Calculated properties

At the HSE12s level, Ta5Nb3N8 [Amm2] shows a N(E) within ~0.4 eV of EF of 0.127 states/eV per atom and a ΔH_mix relative to NbN (P63/mmc) and TaN (P63/mmc) of -5.488 meV per atom.
According to HSE06, TaIrCu4 [F-43m] has a N(E) within ~0.4 eV of EF of 0.155 states/eV per atom.
According to PBEsol, a neutral chromium-on-arsenic antisite defect in BaCuCrAs2 [I-4m2] (25-atom cell) (remark: doubtful) has a N(E) within ~0.4 eV of EF of 0.544 states/eV per atom, a spin polarization ratio near the Fermi energy of 56.68 %, a total magnetic moment per cell of 11.05 Bohr magnetons and a highest spin moment of any atom of 2.822 Bohr magnetons.
According to MS0, Sc2Rh3Ga [P-3m1] has a N(E) within ~0.4 eV of EF of 0.246 states/eV per atom.
According to PBEsol, neutral interstitial platinum in Y3Pt12Ga [P4/mmm] (32-atom cell) has a N(E) within ~0.4 eV of EF of 0.558 states/eV per atom.
According to optB88-vdW, Ba5SnGe2 [Fmmm] has a N(E) within ~0.4 eV of EF of 0.597 states/eV per atom.
According to r2SCAN, PtPdAuBi [F-43m] (remark: doubtful) has a N(E) within ~0.4 eV of EF of 0.359 states/eV per atom.
At the r2SCAN+rVV10+SOC level, Ta3W3S6SbTe5 [Cm] (middle pair) shows a N(E) within ~0.4 eV of EF of 0.315 states/eV per atom.